r²SCAN predicts that tetragonal WSi2C3 (100) (I-4m2) (6.2 Å film) has a mean nearest-neighbor separation of 1.852 Å, a geometric slab thickness excluding atomic radii of 5.047 Å and a min. internuclear distance of 1.781 Å.

TM predicts that Ge_Bi in rhombohedral Mg3Rh3Bi (R-3m) (1 in 4) (remark: doubtful: it includes the strain energy of another functional's geometry) has a substitutional energy of -1.08 eV.